Task: estimate the one-shot HSE06 on r2SCAN+rVV10 orbitals and geometries result for an unsupported 5-cation-layer Hf₀.₅Zr₀.₅O₂ (101) slab cleaved from the tetragonal P42/nmc phase (indices based on a 3.6 × 3.6 × 5.2 Å unit cell, layered Hf/Zr ordering, 1 adsorbed HF per face, 45 Å² surface cell) (remark: not checked against measurements; sensitive to the arrangement of H; the k-mesh can miss a band edge).
Answer: electron affinity (from the bulk band edge, face with the higher vacuum level) 2.56 eV and electron affinity (from the bulk band edge, face with the lower vacuum level) 2.49 eV

Q: What does HSE06 on r2SCAN+rVV10 geometries give for a freestanding (001)-oriented nonpolar Pbcn ZrO₂ thin film with a thickness of 6 cation layers (hkl in the 5.0 × 5.6 × 5.2 Å cell setting, 2 H₂O/28 Å² adsorbed on each face) (remark: not checked against measurements; the Pbcn crystal isn't quite a minimum; it may have no barrier to the lower form; sensitive to the arrangement of H; only metastable; the k-mesh can miss a band edge)?
A: The electron affinity (from the bulk band edge, mean of both faces) is 1.51 eV.

Q: What does one-shot HSE06 on r2SCAN+rVV10 orbitals and geometries give for an m-HfO₂ (001) slab in vacuum (P21/c, 6 cation layers) (H₂O uptake: 2 per 26 Å² per face) (remark: not checked against measurements; sensitive to the arrangement of H; the k-mesh can miss a band edge)?
A: The electron affinity (from the bulk band edge, mean of both faces) is 1.25 eV.

Q: What does r2SCAN+rVV10 give for a free-standing (112)-oriented anatase TiO₂ film (I41/amd, 10 cation layers thick) (unpassivated) (remark: not checked against measurements; the k-mesh can miss a band edge)?
A: The electron affinity (from the bulk band edge, mean of both faces) is 5.63 eV.

Q: What does r2SCAN+rVV10 give for a free-standing (100) film of 5 cation layers cut from rock salt (Fm-3m) AlN (bare) (remark: not checked against measurements; the k-mesh can miss a band edge)?
A: The electron affinity (from the bulk band edge, mean of both faces) is -0.73 eV.

Q: What does one-shot HSE06 on r2SCAN+rVV10 orbitals and geometries give for a free-standing (110) film of 8 cation layers cut from cubic (fluorite, Fm-3m) CeO2 (with 1 NH3 taken up on each face per 42 Å² cell) (remark: not checked against measurements; sensitive to the arrangement of H; one-shot gaps come out too wide in this compound; the k-mesh can miss a band edge)?
A: The electron affinity (mean of both faces) is 0.97 eV and the calculated band gap (counting any surface states) is 4.16 eV.

Q: What does r2SCAN+rVV10 give for a (001)-cut slab of θ-Al₂O₃ (C2/m) with 6 cationic layers and vacuum on both sides (indexing cell 11.8 × 2.9 × 5.6 Å, surface cell 2×1, H₂O coverage per face: 3 per 34 Å²) (remark: not checked against measurements; some molecules are loosely bound and turn easily; sensitive to the arrangement of H; the k-mesh can miss a band edge)?
A: The electron affinity (from the bulk band edge, face with the higher vacuum level) is 1.82 eV and the electron affinity (from the bulk band edge, face with the lower vacuum level) is 1.34 eV.

Task: estimate the r2SCAN+rVV10 result for a free-standing β-Ga₂O₃ (-201) slab (C2/m phase) with 6 cation layers (indexing cell 12.2 × 3.0 × 5.8 Å, surface cell 2×1, HF coverage per face: 2 per 45 Å²) (remark: not checked against measurements; sensitive to the arrangement of H; the k-mesh can miss a band edge).
Answer: electron affinity (from the bulk band edge, mean of both faces) 4.14 eV